Formula  Symmetry  System  Functional  Remark  net magnetic moment μ [Bohr magnetons per atom]
CdMn3Se2Te2  R3m  at 1 GPa  LDA  not the ground state  1.84